First-principles data

Within HSE06 on r²SCAN geometries, a Zn atom (bonded to 4 O and 1 H; to 4 O without the defect; 2.02 Å from the defect) at interstitial H (charge -1; as H on metal; nearest metals Zn at 1.6 Å, Zn at 2.0 Å, In at 2.7 Å, Ga at 2.8 Å and Zn at 3.1 Å) in amorphous InGaZnO4 (cooled at 270 K/ps) (remark: such values missed their lab check; a learned potential made the glass; usually not the lowest form at this charge; includes a lasting rearrangement of the glass) is found to have a quadrupole coupling C_Q of ⁶⁷Zn of -33.0 MHz.